First-principles data

CaMgGe (001) (Pnma), 12.4 Å thick layer by HSE06 hybrid DFT → E_vac − E_VBM 2.69 eV
Mo6CuPt (Pm-3) by HSE06 hybrid DFT (remark: doubtful) → density of states N(E) averaged over approximately EF ± 0.4 eV 0.628 states/eV per atom
Zr3ZnN (Cmcm), neutral Zr monovacancy (14-fold site), relative to the pure elements, supercell of 30 atoms by PET-OMat-S (machine-learned potential) → E_form 3.11 eV
CuAg5Sn2Sb2 (Pm) by optB88-vdW (remark: doubtful: it includes the strain energy of another functional's geometry) → energy relative to the composition-weighted average of Ag3SnSb and Cu3SnSb in their P21/m forms 3.072 meV atom⁻¹
Fe3Pd2Pt2Ni2 (Cm) by optB88-vdW → total magnetic moment per atom 1.28 Bohr magnetons per atom
V10Co (C2/m), (110) surface, 7.7 Å film by HSE06 hybrid DFT → density of states N(E) averaged over approximately EF ± 0.2 eV 0.607 states/eV per atom
V2WMo2 (R-3m) by r²SCAN+SOC → E_f -0.11 eV/atom
SrBiO3 (C2/c), substitutional As impurity at the Bi site (site 2 of 2), site fraction 1/8 by TM (remark: doubtful: it includes the strain energy of another functional's geometry) → ΔE_sub -1.00 eV
Ga6AlN7 (Cm) by GW (G₀W₀@HSE06) → calculated width of the largest electronic gap close to EF 3.773 eV, calculated E_gap (HOMO-LUMO) 3.773 eV
Ta2Fe3Co (10-10) (P63/mmc), 4.1 Å thick layer by r2SCAN meta-GGA → average nearest-neighbor distance 2.484 Å, film thickness t from the outermost nuclear positions 2.933 Å, minimum nearest-neighbour distance 2.360 Å
NbIr2Cu, slab cut parallel to the (100) plane, t_film ≈ 8 Å, surface ∥ parent {110}_tet, Ag replacing the outermost Cu by HSEsol+SOC → density of states N(E) averaged over approximately EF ± 0.2 eV 0.502 states/eV per atom
Sr2Pd3AsP2 (Immm), neutral Pd monovacancy (site 2 of 4), relative to the pure elements, supercell of 32 atoms by DFT (PBEsol) → E_form 1.27 eV
Pb2Cd6Se4TeS3 (Fmm2) by HLE17 → calculated E_gap 1.73 eV
RbIO2F2 (rubidium difluoroiodate) (Pca21), (100) surface, 4.2 Å thick layer by HSE06 hybrid DFT → electron affinity 1.91 eV
Ba2CoN2, (001) film, about 13 Å thick (on the ordered crystal's own axes) by DFT-LDA → total magnetic moment per atom 0.20 Bohr magnetons per atom
SrMg3Hf2Zr2Sb8 (C2/m) by HSE06 hybrid DFT → calculated E_gap 0.00 eV